DFT results

RbCuMnF6 in C2/c by a test of r²SCAN+rVV10's magnetic order (no splitting calculated) → average altermagnetic spin splitting (HSE06) 0.000 eV
SrOsSiO5 in C2/c by a test of r²SCAN's magnetic order (no splitting calculated) → average altermagnetic spin splitting (HSE06) 0.000 eV
Mg3Ni2Al2O8 in C2/m by a study of an altermagnet's splitting in HSE06 (with r²SCAN+U's k-mesh correction) (remark: from a coarse k-mesh) → average altermagnetic spin splitting (HSE06) 0.090 eV
Ba2MoO4 in I4/mmm by a test of r²SCAN+U's magnetic order (no splitting calculated) → average altermagnetic spin splitting (HSE06) 0.000 eV
CoCrO4 in Cmcm by a test of r²SCAN+U's magnetic order (no splitting calculated) → average altermagnetic spin splitting (HSE06) 0.000 eV
Ruddlesden–Popper Sr3Co2O5Cl2 by a test of r²SCAN's magnetic order (no splitting calculated) → average altermagnetic spin splitting (HSE06) 0.000 eV
Mn2OSe in P4/mmm by a test of r²SCAN+rVV10's magnetic order (no splitting calculated) → average altermagnetic spin splitting (HSE06) 0.000 eV
NaSrCu2F7 in C2/c by a study of an altermagnet's splitting in HSE06 (with r²SCAN's k-mesh correction) (remark: from a coarse k-mesh) → average altermagnetic spin splitting (HSE06) 0.047 eV